Formula, Symmetry, System, Theory, Remark, Result
Ba2ZnBi2, Cmc2_1, "(100) surface plane, film thickness 4.9 Å", GGA-PBEsol, -, VBM depth below vacuum 2.82 eV
In5GaTe4Se2, P3m1, -, mBEEF, -, D(E) averaged from about 0.4 eV below to about 0.4 eV above E_F 0.411 states/eV per atom
BaPtBi3, Pmn2_1, "(010) surface plane, film thickness 6.5 Å", HSE, doubtful: it includes the strain energy of another functional's geometry, surface energy γ 0.28 J/m^2
YbNi4P2, P4_2/mnm, "(001) surface plane, film thickness 7.1 Å", r²SCAN+rVV10, -, D(E) averaged from about 0.2 eV below to about 0.2 eV above E_F 1.211 states/eV per atom